Computed values

Within HSE06 hybrid DFT, Co incorporated on the B sublattice in BN (space group #216) (N↑ − N↓ equivalent to 2 μB at q = 0 and 3 μB at q = -1) (remark: from an extrapolated curve; such barriers missed their lab check, and real ones can be far lower) is found to have a classical hole trapping barrier from configuration-coordinate potential energy curves, defect charge -1 before capture of 1.43 eV. The etch step (*Si)2(*SiH)SiCl + Cl(g) → (*Si)(*SiH)SiCl2 + *Si• (Cl• breaking the Si-Si back bond) on Si(100)-(2×1), with one H on each dimer atom (1.18 nm² cell) was studied in HSE06-D3(BJ)//r2SCAN+rVV10 (remark: not checked against measurements; without the halogen atom's spin-orbit coupling), where its reaction energy referenced to the separated reactants equals -1.61 eV. Within rev-vdW-DF2, the reaction Al(N(CH3)2)3* → Al(N(CH3)2)2* + N(CH3)2* on Al-terminated θ-CuAl2(001) precovered with 2.2 Me-amd per nm² (1.83 nm² cell, Me-amd: N,N'-dimethylacetamidinate) (remark: this method missed its lab check on clean surfaces' barriers; the layer has a lower arrangement that the search missed; the layer rearranges into a higher form than its reference, and a lower one may exist; any barrier to entering the layer is left out) is found to have a transition-state energy referenced to the vapor-phase reactant of -0.70 eV. the reaction AlH(N(CH3)2)* → AlH* + N(CH3)2* on Al-terminated D023-ZrAl3(110) was studied in rev-vdW-DF2, where its length of the breaking Al-N bond in the transition state equals 3.05 Å, its transition-state imaginary-mode wavenumber with immobile slab atoms, sign dropped equals 130 cm-1, its net Bader charge of the adsorbate at the transition state equals -0.87 e and its ZPE correction to the forward barrier equals -0.05 eV. the reaction SiH* → H* + Si* on Si-terminated Mo3Si(110) precovered with 5.9 O per nm² (1.35 nm² cell) was studied in r2SCAN+rVV10//rev-vdW-DF2 (remark: the same calculation in rev-vdW-DF2 missed its lab check on clean surfaces' barriers; the layer rearranges into a higher form than its reference, and a lower one may exist), where its forward activation barrier from the adsorbed reactant equals 0.75 eV, its reverse activation energy relative to the separately adsorbed products equals 0.57 eV and its change in transition-state energy from the clean surface, with both energies relative to the gas equals 0.41 eV. Fe incorporated on the Ga sublattice adjacent to P incorporated on the N sublattice in gallium nitride GaN (charge state -1, S = 2, approximately Cs symmetry) was studied in DD-PBE0 on HSE06 geometries, where its spin population summed over all Fe atoms equals 3.48 electrons, its spin population summed over all Ga atoms equals 0.11 electrons, its spin population summed over all N atoms equals 0.34 electrons and its spin population summed over all P atoms equals 0.07 electrons. Within binary-encounter-Bethe (BEB) theory on G0W0 levels//ωB97X-D3(BJ), gaseous ZnMe(hfac) (name: (hexafluoroacetylacetonato)(methyl)zinc) (remark: not checked against measurements) is found to have a total EI cross section (100 eV) of 23.3 Å², a total EI cross section (200 eV) of 21.1 Å², a total EI cross section (500 eV) of 13.9 Å² and a total EI cross section (1000 eV) of 8.90 Å². Within LAK on r2SCAN geometries, Te-substituted InN (P63mc, N-site dopant fraction 1.39%, dopant density 4.5×10²⁰ cm⁻³) (periodic charge-neutral doping, pristine r2SCAN lattice constants, SOC not included) (remark: not checked against measurements) is found to have a Fermi energy EF above the conduction-band minimum (CBM) of 1.171 eV. gaseous SnCl2(OEt) (name: dichloro(ethoxo)tin) was studied in binary-encounter-Bethe (BEB) theory on G0W0 levels//ωB97X-D3(BJ) (remark: not checked against measurements), where its total EI cross section (70 eV) equals 18.1 Å², its total EI cross section (100 eV) equals 17.4 Å², its total EI cross section (200 eV) equals 13.6 Å², its total EI cross section (500 eV) equals 7.84 Å² and its total EI cross section (1000 eV) equals 4.72 Å². An O atom (bonded to Mo, and to 2 Cu of the surface) of intact adsorbed MoO2Cl2 on pristine copper (100) substrate (0.99 nm⁻² coverage) was studied in r2SCAN ΔSCF on r2SCAN+rVV10 geometries (remark: not checked against measurements; at best metastable, as a reacted form is lower), where its BE(O 1s) + Φ(adsorbate-free surface) − BE(O 1s, O bonded to Mo in MoO2Cl2 gas) equals -3.29 eV, its O 1s BE shift, initial-state part (adsorbate-free surface WF added, reference: O bonded to Mo in gas-phase MoO2Cl2) equals -0.22 eV and its electronic relaxation part of the work-function-corrected oxygen 1s XPS shift vs. O attached to Mo in MoO2Cl2 vapour (Φ of the adsorbate-free surface added) equals -3.07 eV. Within DD-r2SCAN, Zn incorporated on the Al sublattice in rhombohedral AlLaO3 (ground-state configuration in each charge state) (remark: rough, as the host's stress is far from linear; not checked against measurements) is found to have a pressure coefficient of ε(0/-1) − EV of 3 meV/GPa and a d[EC − ε(0/-1)]/dP of -11 meV/GPa. Within r2SCAN+rVV10, the removal of one surface atom as GeCl4(g) on HCl-covered rutile GeO2(110) (5.6 HCl/nm², initially bare) (A = 1.07 nm² per surface cell) (remark: not checked against measurements; an upper bound; sensitive to the slab's thickness) is found to have a removal energy at the easiest site found, with any ligands taken from the surface of 2.42 eV. Within DFT (PBEsol), a kink in the step along [1-11] on the (110) surface of NiAl (space group Pm-3m) (unreconstructed, from the vicinal (10 7 -2) surface with kinks 11.6 Å apart and terraces 8.5 Å wide, the sort of kink that has 0.5 more Al atoms than the crystal and its terraces would have) (remark: not checked against measurements; not converged with the slab's thickness or the k-mesh; negative in at least one functional, perhaps from numerical error or the kinks' interaction; depends on the convention for the step's length, here its perpendicular projection) is found to have a kink energy, chemical potentials midway between the pure-element limits of 66 meV. the reaction Sc(Me-amd)3* → Sc(Me-amd)2* + Me-amd* on Sc/Si-terminated ScSi(010) (axes c < a < b) (Me-amd: N,N'-dimethylacetamidinate) was studied in harmonic transition-state theory on RPBE//rev-vdW-DF2 (remark: DFT didn't follow the whole path), where its log10 of the forward rate constant in s⁻¹ at 200 °C equals 3.5, its log10 of the forward rate constant in s⁻¹ at 300 °C equals 4.9, its log10 of the forward rate constant in s⁻¹ at 400 °C equals 6.0, its log10 kb (s⁻¹ per site, unit coverages) at 300 °C equals -5.5 and its log10 of the reactive uptake coefficient per gas-surface collision at T = 300 °C equals -11.2. Within RPBE//r2SCAN+rVV10, the reaction H2O(g) → O(surface) + H2(g) on bare Ag(111) following oxygen adsorption, 3.5 × 10¹⁴ cm⁻² O added (A = 0.86 nm² per surface cell) (remark: r2SCAN+rVV10 missed its lab check) is found to have a mean reaction energy between zero coverage and this coverage of 2.33 eV. polar orthorhombic (Pca21) HfO2 with Sc on 6.25% of the cation sites and P on 6.25% of the cation sites (stress-free, one quasi-random Hf28Sc2P2O64 cell, uniform polarization reversal through the tetragonal structure) was studied in r2SCAN+rVV10 (remark: the tetragonal structure is distorted), where its mean anion shift relative to the cation sublattice equals 0.430 Å and its path-averaged effective charge of an anion equals -1.93 e.